Simulation summary

DFT-r2SCAN run on RuRh7 (Fm-3m) finished: E_f = 0.0 eV atom⁻¹
DFT-HSE06 run on Cd3CrO6 (P-1, triclinic) finished: calculated energy gap = 2.8 eV